Within r2SCAN, orthorhombic Ti₃ZrGe₂ (Fmm2) (+0.8% [100] uniaxial strain) is found to have a density of states within about 0.2 eV of the Fermi level of 0.514 states/eV per atom, an energy relative to the unstrained cell of 0.762 meV/atom and a uniaxial stress, positive in tension of 1.710 GPa.
Within PBEsol, TaPd6Zn (P4/mmm) (at 12 GPa) (remark: doubtful) is found to have a density of states within about 0.2 eV of the Fermi level of 0.410 states/eV per atom.
trigonal Ga₂Zn₂YCa (P-3m1) was studied in PBEsol, where its density of states within about 0.2 eV of the Fermi level equals 0.397 states/eV per atom.
tetragonal PdCoFeMn (I-4m2) was studied in LDA (remark: not the ground state), where its density of states within about 0.2 eV of the Fermi level equals 1.477 states/eV per atom, its mean Fermi velocity equals 2.377 10⁵ m/s, its spin polarisation near the Fermi level equals 36.97 % and its largest spin moment on one atom equals 2.196 μB.
Within PBEsol+SOC, cubic YP (Fm-3m) is found to have a density of states within about 0.2 eV of the Fermi level of 0.116 states/eV per atom.
Within r2SCAN, rhombohedral ZnRu₄Mn₃ (R-3m) (with the lattice vectors of Ta₃Ru₄Zn) (remark: doubtful) is found to have a density of states within about 0.2 eV of the Fermi level of 0.760 states/eV per atom, a spin polarisation near the Fermi level of 33.70 % and a largest spin moment on one atom of 3.843 μB.
Within SOGGA, MnCr2Co5 (Cmmm) is found to have a density of states within about 0.2 eV of the Fermi level of 1.137 states/eV per atom.
Within r2SCAN, orthorhombic W₅Ge (Cmmm) is found to have a density of states within about 0.2 eV of the Fermi level of 0.677 states/eV per atom.
orthorhombic ZnMgPb₂S₄ (Pmmm) was studied in HSE06, where its density of states within about 0.2 eV of the Fermi level equals 0.069 states/eV per atom.
W2ReSSe5 (Cm) (+3% biaxial strain in the (001) plane) was studied in LDA, where its density of states within about 0.2 eV of the Fermi level equals 0.554 states/eV per atom.
rhombohedral SnZnH₆ (R-3) was studied in PBEsol, where its density of states within about 0.2 eV of the Fermi level equals 0.127 states/eV per atom.
Within MS1, TaSe2 (R-3m) (+2.4% uniaxial strain along [1-100]) is found to have a density of states within about 0.2 eV of the Fermi level of 0.560 states/eV per atom and a mean Fermi velocity of 4.883 10⁵ m/s.
Within HSE12+SOC, tetragonal Ga₃Ag₄MgCa₂ (P-4m2) is found to have a density of states within about 0.2 eV of the Fermi level of 0.350 states/eV per atom.
Ag2HgSiSe3Te (Cm) was studied in PBEsol, where its density of states within about 0.2 eV of the Fermi level equals 0.065 states/eV per atom.
Within r2SCAN, L12 TiPt3 (Pm-3m) (-1% uniaxial strain along [001]) is found to have a density of states within about 0.2 eV of the Fermi level of 0.385 states/eV per atom, a mean Fermi velocity of 2.691 10⁵ m/s, an energy relative to the unstrained cell of 0.969 meV/atom and a uniaxial stress, positive in tension of -2.222 GPa.
Within r2SCAN, hexagonal SnInCu₆ (P-6m2) (+0.75% biaxial strain parallel to (0001)) is found to have a density of states within about 0.2 eV of the Fermi level of 0.297 states/eV per atom, an energy relative to the unstrained cell of 0.703 meV/atom and a mean in-plane stress, positive in tension of 1.314 GPa.
Within HISS+SOC, tetragonal Al₅InAg (P4/mmm) is found to have a density of states within about 0.2 eV of the Fermi level of 0.239 states/eV per atom.
tetragonal Cd₆SrAs₂ (P4/mmm) (at 3 GPa) was studied in PBEsol (remark: doubtful), where its density of states within about 0.2 eV of the Fermi level equals 0.371 states/eV per atom.
monoclinic Bi₂Ga₂In₂AsSb (C2) was studied in r2SCAN, where its density of states within about 0.2 eV of the Fermi level equals 0.033 states/eV per atom.
Within r2SCAN+rVV10, trigonal Mo₂NbS₃Se₃ (P3m1) (ε = +1% along [1-100], all other strain components zero) is found to have a density of states within about 0.2 eV of the Fermi level of 0.306 states/eV per atom.
orthorhombic BiZr₅ (Cmmm) was studied in PBEsol, where its density of states within about 0.2 eV of the Fermi level equals 1.122 states/eV per atom, its shear modulus (Hill average) equals 25.06 GPa, its Young's modulus (Hill average) equals 69.32 GPa, its Poisson's ratio (Hill average) equals 0.383, its longitudinal speed of sound in a polycrystal equals 4.013 km/s and its transverse speed of sound in a polycrystal equals 1.746 km/s.
Within HSE06, rhombohedral Ir₃Sc₄ (R-3m) (+0.5% [11-20] uniaxial strain) is found to have a density of states within about 0.2 eV of the Fermi level of 0.549 states/eV per atom, an energy relative to the unstrained cell of 0.179 meV/atom and a uniaxial stress, positive in tension of 0.585 GPa.
trigonal Hg₂Pd₄Mg₃ (P-3m1) was studied in revTPSS, where its density of states within about 0.2 eV of the Fermi level equals 0.354 states/eV per atom.
Within WC, TaNbVN3 (P3m1) (+1% biaxial strain in the (0001) plane) is found to have a density of states within about 0.2 eV of the Fermi level of 0.145 states/eV per atom, an energy relative to the unstrained cell of 4.491 meV/atom and a mean in-plane stress, positive in tension of 7.369 GPa.